Computed values

Calculations on B-type Y2O3 with MS1 yield a hole conductivity effective mass (directional harmonic mean) of 1.318 mₑ.